When Mg2HfPt3 (P-3m1) is calculated with DFT-PBEsol, the formation energy is -0.91 eV/atom.

When a neutral F vacancy in MoZnInF6 (P312) (27-atom cell, from the pure elements) is calculated with DFT-PBEsol, the formation energy is 5.04 eV.

We ran HISS on the (110) surface of La2RhPdGe4 (Amm2) (4.6 Å film) and found that its work function is 3.74 eV.

When an Al-on-Ge substitution (Al_Ge) (site 2 of 2) in monoclinic SnGeTe2 (Pm) (1 of 8 replaced) is calculated with DFT-r2SCAN, the lattice constant a is 4.541 Å, the lattice constant b is 4.319 Å, the lattice constant c is 12.50 Å, the mean distance from the doped site to its 6 nearest neighbours is 3.001 Å and the change in volume per atom is -1.174 %.